Simulation summary

Within r2SCAN+U, Yb2Co3O8 (space group C2) is found to have an other spins edge below the valence band top of 0.12 eV and an other spins edge above the conduction band bottom of 1.03 eV.
Within HSE06, rhombohedral F6MgRh (space group R-3, #148) is found to have a sizes of the largest moments within atomic spheres (Rh) of 0.62 μB.
monoclinic AlFO6P2 (space group C2/c, #15) was studied in r²SCAN, where its field gradient Vzz (Al) equals 3.41 ×10²¹ V/m², its field gradient's asymmetry (Al) equals 0.09, its quadrupole coupling size (Al) equals 12.1 MHz, its highest NQR line (Al) equals 3.62 MHz, its field gradient Vzz (P) equals -5.50 ×10²¹ V/m² and its field gradient's asymmetry (P) equals 1.
monoclinic B2Se6Sr3 (space group C2/c, #15) was studied in r2SCAN+rVV10, where its electron density of states mass equals 3.1 m_e, its effective density of conduction states at 300 K equals 1.4e+20 per cm³, its distance to the next conduction band equals 0.00 eV, its hole mass equals 1.3 m_e, its hole density of states mass equals 3.4 m_e and its effective density of valence states at 300 K equals 1.6e+20 per cm³.
Within r²SCAN, RbLi3(NO3)4 (space group R32) is found to have a quadrupole coupling size (Li) of 0.042 MHz and a highest NQR line (Li) of 0.022 MHz.
Within r2SCAN+U, Na4CoPd3O8 (space group C2/m) is found to have a hole mass (at 30° from the normal to the ab plane) of 1.7 m_e, a hole mass (along b) of 1.9 m_e and a hole mass (at 9° from [10−1]) of 20 m_e.
Within r2SCAN+rVV10, Na2AcPuSe4 (space group P2/m) is found to have a sizes of spin moments (with spin-orbit coupling, Pu) of 4.67 μB and a net spin moment (with spin-orbit coupling) of 4.86 μB per formula unit.
Within r²SCAN, tetragonal BiCd2F8Na (space group I4/mmm, #139) is found to have an electron mass (in the ab plane) of 0.65 m_e and an electron mass (along c) of 3.0 m_e.
rhombohedral AgGa2PdSc4 (space group R-3m, #166) was studied in r²SCAN, where its volume equals 18.9 Å³/atom.
orthorhombic O12V3W2 (space group Pbcn, #60) was studied in HSE06, where its calculated gap of one spin equals 3.74 eV.
Within r²SCAN, tetragonal AlCa2Ni3Si4 (space group P-4m2, #115) is found to have a states at the Fermi level per eV per atom of its element (Ca 3d) of 0.29, a states at the Fermi level per eV per atom of its element (Ni 3d) of 0.44, a states at the Fermi level per eV per atom of its element (Al 3p) of 0.15 and a states at the Fermi level per eV per atom of its element (Si 3p) of 0.37.
Within r²SCAN, Y2Ir3Sn5 (space group Cmc21) is found to have a states at the Fermi level per eV per atom of its element (Y 4d) of 0.47, a states at the Fermi level per eV per atom of its element (Ir 5d) of 0.38, a states at the Fermi level per eV per atom of its element (Sn 5s) of 0.042 and a states at the Fermi level per eV per atom of its element (Sn 5p) of 0.28.